At the PBE0 level, TlBiF6 (R-3, No. 148) shows a theoretical VBM–CBM gap of 4.39 eV.

At the PET-MAD-S 1.6 (machine-learned potential) level, RbCd4P2Bi (R-3m, No. 166) shows a ΔEf of -0.26 eV atom⁻¹.

According to DFT-HSE06, In6AlAs7 (I-4m2) has a theoretical Eg (direct) of 0.642 eV.

According to DFT-PBEsol, GaOsZr (P-62m, No. 189) has a lowest q = 0 optical phonon frequency ν_opt (minus sign if imaginary) of 110.3 1/cm, a phonon resistivity ρph perpendicular to c at T = 300 K of 94.31 uOhm cm, a c-axis resistivity due to electron-phonon scattering at 300 K of 49.53 uOhm cm, an electron-phonon coupling parameter of 0.282 and a conduction-electron mean free path at 300 K of 5.826 nm.